Calculated properties

[LAK on r²SCAN geometries] non-crystalline In–Ga–Zn oxide with [In]:[Ga]:[Zn] = 2:1:2, In atom (bonded to 5 O; 2.93 Å from the defect) at an O vacancy (charge 0; the missing O was bonded to 2 In and 2 Zn; nearest metals Zn at 1.8 Å, In at 1.9 Å, Zn at 2.2 Å, In at 2.5 Å and In at 2.9 Å) (remark: such values missed their lab check, which had only other elements; a learned potential made the glass; it may ionize in a larger cell): quadrupole coupling C_Q of ¹¹⁵In = 91 MHz
[harmonic transition-state theory on optB88-vdW//rev-vdW-DF2] the reaction SiI3N(C(CH3)(NCH3))(CH3)* → Me-amd* + SiI3* on Ni/Si-terminated NiSi(111), Me-amd: N,N'-dimethylacetamidinate (remark: the same calculation in rev-vdW-DF2 missed its lab check on barriers; a lower, chelated state may have been missed; a lower path, on which other bonds change too, may exist; only an estimate, as no saddle converged): log10 of the forward rate constant in s⁻¹ (200 °C) = 4.3, log10 of the forward rate constant in s⁻¹ (300 °C) = 5.8, log10 of the forward rate constant in s⁻¹ (400 °C) = 6.8
[RPBE] an O dangling bond (backed by one Si) near the interface of SiO2 on Si(001), 3.8 Å into the amorphous SiO2 from interface 1, total charge 0, reaction: O-H + H′2 → O-H′ + HH′ (remark: one path at one site in one model; the reactants have a lower arrangement; the same calculation in HSE06 missed its lab check): forward barrier = 2.60 eV, reaction energy (final less initial state) = -0.19 eV
[HISS] Si dangling bond (backed by three N) with added Cl near the interface of SiO2 on Si3N4, 2.0 Å into the amorphous Si3N4 from interface 1 (remark: one site in one model; the site was built around H, so may be tight; a lower structure may be missing; not checked against measurements): binding energy (positive if bound) relative to a free Cl atom (charge 0 before and after) = 4.55 eV, binding energy (positive if bound) relative to a free Cl atom (Fermi level at the VBM of amorphous Si3N4) = 3.04 eV, binding energy (positive if bound) relative to a free Cl atom (Fermi level at mid-gap of amorphous Si3N4) = 4.55 eV, binding energy (positive if bound) relative to a free Cl atom (Fermi level at the CBM of amorphous Si3N4) = 2.70 eV